DFT results

HSE06 on r2SCAN geometries gives an O atom (bonded to 3 In and 1 Zn at 2.01 to 2.41 Å) in amorphous In-Ga-Zn oxide (In:Ga:Zn = 4:1:1) (defect-free, quenched sample 1) (remark: such values missed their lab check; a learned potential made the glass) a nuclear quadrupole coupling constant C_Q of ¹⁷O of 1.67 MHz. r2SCAN+rVV10 predicts that antipolar orthorhombic Pbca Hf0.5Zr0.5O2 with cation fractions of 6.25% gallium and 6.25% tantalum (zero stress, one Hf14Zr14Ga2Ta2O64 special quasirandom structure (SQS)) has an effective coordination of Ga atoms of 5.9, a mean interatomic distance from Ga to its bonded neighbors of 2.054 Å, an effective coordination of Hf atoms of 6.8, a mean interatomic distance from Hf to its bonded neighbors of 2.132 Å, an effective coordination of Zr atoms of 6.8 and a mean interatomic distance from Zr to its bonded neighbors of 2.144 Å. a mean-field microkinetic model on r2SCAN+rVV10//rev-vdW-DF2 (worse than guessing on published processes) gives thermal ALD of Mo3Si on Si-terminated Mo3Si(110) from MoO2Br2, then SiH3CH3 (doses: 10 Pa for 2 s then 100 Pa for 10 s, with 5 s purges) (remark: this model missed its lab check; some by-products' volatility is assumed; saturation is unsure, as dense layers rebuild the surface; no growth of Mo3Si, with solid SiO2 favoured; that may be false, as this functional puts deposition too far uphill) a net number of Mo atoms deposited per unit area per cycle at 300 °C of 0.00 atoms/nm², a net number of Si atoms deposited per unit area per cycle at 300 °C of 0.00 atoms/nm², a net number of Mo atoms deposited per unit area per cycle at 400 °C of 0.00 atoms/nm² and a net number of Si atoms deposited per unit area per cycle at 400 °C of 0.00 atoms/nm². PBEsol on r2SCAN+rVV10 geometries gives an unsupported (-101) nanosheet comprising 8 cationic layers of m-HfO2 (P21/c) (H2O coverage of 4 per 35 Å² on each side) (remark: not checked against measurements; some molecules are loosely bound and turn easily; sensitive to the arrangement of H) a magnitude of the vacuum-level step across the film of 0.00 eV. r2SCAN+rVV10 predicts that an isolated indium atom adsorbed on the graphene basal plane (non-reacted adsorption configuration) (remark: this method missed its lab check) has an energy gain on adsorption of an isolated atom, E(slab) + E(free atom) − E(adatom/slab) of 0.86 eV. TASK on r2SCAN geometries predicts that hexagonal SiC (4H, P6₃mc) with 1.0×10²¹ N atoms/cm³ occupying 2.08% of the C positions (uncharged dopants in a regular array, each on a quasi-cubic site next to 4 silicon atoms, r2SCAN lattice as before doping, 3m symmetry at the dopant, SOC ignored) (remark: the same calculation in HSE06 missed its lab check; another form is close in energy, and other methods may prefer it) has a Drude effective mass in the c direction of the dopant-free host with the same number of electrons in rigid bands of 0.554 m_e and a conductivity effective mass perpendicular to c (pristine host, rigid-band model, same electron density) of 0.371 m_e. CCSD(T)//PBE0-D3(BJ) predicts that the gas-phase reaction MoF2Cl3 → MoFCl3 + F has a BDE at 298 K of 335.4 kJ/mol. PBE0-D3(BJ)//ωB97X-D3(BJ) gives the gas-phase dissociative ionization e⁻ + SiMe(NCO) → SiMe + NCO⁺ + 2 e⁻ (remark: not checked against measurements) a thermochemical reaction threshold ΔE(0 K) of 16.48 eV. ωB97X-D3(BJ) predicts that gaseous acnac (name: the neutral radical of the 4-methylamino-3-penten-2-onato ligand) has a minimum Hirshfeld group charge q(CH3) of 0.04 e, a highest Hirshfeld charge on any CH3 group of 0.09 e, a N Hirshfeld charge of -0.18 e, a lowest Hirshfeld charge on any C atom not bonded to H of 0.06 e, a max. Hirshfeld charge per C atom bearing no H of 0.13 e and a Hirshfeld charge summed over the atoms of the CH moiety of 0.05 e. DFT (PBEsol) predicts that the band of the O-H stretch of OH bonded to Ga (6 modes per cell) on (OH + H)/GaAs(110) at full coverage (one OH atop each surface Ga, one H atop each surface As) (1.4 nm² supercell) has a mean length of the bonds involved in the stretch of 0.974 Å. transition-state theory on rev-vdW-DF2//r2SCAN+rVV10 predicts that the reaction [C2H3O2]* + Mo(cht)(CO)3 → [C2H3O2]Mo(cht)(CO)2* + CO (Mo(cht)(CO)3 = tricarbonyl(cycloheptatriene)molybdenum) at a full inhibitor layer of acetic acid (bound by AcOH + OH* → C2H3O2* + H2O; 5.4 per nm²) on amorphous Al2O3 with 7.2 OH per nm² (1.11 nm² cell, gas at 10 Pa) (remark: not checked against measurements; one patch of a glass that a learned potential made; the reference layer relaxed to a lower form; the slab has a lower form; with estimated vibrations) has an activation energy from the local Arrhenius slope for gaseous product desorption at 250 °C of 0.21 eV and a log10 of the desorption rate constant of the gaseous product in s⁻¹ at 250 °C of 12.3. LAK predicts that Al3Os2 (I4/mmm) (r²SCAN geometry) has a Fermi velocity averaged over the Fermi surface of 6.16 ×10⁵ m/s. LAK + Landauer transport gives the asymmetric 45.0° grain boundary (4 -4 1)/(-1 -14 10) (Σ99) in L12 Al3Sc (remark: the same calculation in r2SCAN missed its lab check on pure metals' clean boundaries; a form of nearly equal energy has another resistance) a specific resistance (resistance × area) of 2.07 fΩ m², a 1 − T̄ for electrons incident from the (4 -4 1) grain (T̄ = mean transmission probability) of 53.8 %, a 1 − T̄ for electrons incident from the (-1 -14 10) grain (T̄ = mean transmission probability) of 54.2 % and a Landauer–Büttiker conductance per unit area of 0.2609 ×10¹⁵ S/m². PBEsol ΔSCF on r2SCAN+rVV10 geometries gives an O atom (bonded to C; one of 6 alike) of gaseous hexacarbonylchromium (Cr(CO)6) (isolated gas-phase molecule) an O 1s core ionization energy (vacuum-level reference, calibrated using one measured peak) of 539.90 eV and a ΔE_B(O 1s) relative to O bound to 2 H in H2O(g) of 0.00 eV. PBEsol on HSE06 geometries predicts that a zirconium interstitial (Zr_i) in m-zirconium oxide (charge -1, spin 1/2, about C1 symmetry, nucleus: Zr with 7 O at 2.10 to 2.36 Å and 1 Zr at 2.63 Å, 5.11 Å from the atom with the most spin) has a spin density integrated over the atom's Voronoi cell of 0.093 electrons. DFT (PBEsol) predicts that the band of the Mo-Cl stretch of Cl bonded to Mo (mixed with the skeletal bend at Mo bonded to Cl, two O and Si; one mode per cell) at the reacting site after the step Si-H* + MoO2Cl2 → Si-MoO2Cl* + HCl on H-terminated Si(111) (one H per surface Si atom) (1.2 nm² supercell) (remark: not checked against measurements; the product may have lower forms) has an infrared intensity I_⊥ (per cell, field perpendicular to the surface plane) of 15 km/mol.